r2SCAN on r2SCAN+rVV10 geometries run on amorphous SiO2, one N2 molecule (remark: not checked against measurements; a learned potential made the glass) finished: 5-cell median of the bottleneck energy on the easiest permeation path through the glass, relative to the permeant in vacuum = 1.07 eV, median migration energy Em of 5 model cells (deepest site to the peak of the lowest-barrier path across the glass) = 1.12 eV